Simulation summary

| crystal | symmetry | system | theory | distance from the Ru atom to its nearest neighbour, Se (charge +2) [Å] | distance from the Ru atom to its nearest neighbour, Zn (charge +1) [Å] | distance from the Ru atom to its nearest neighbour, Zn (charge 0) [Å] |
|---|---|---|---|---|---|---|
| MgZn7Se8 | F-43m | ruthenium in an interstitial position (Ru_i), alloy with an ordered atomic arrangement | DD-RSH-CAM | 2.66 | 2.65 | 2.57 |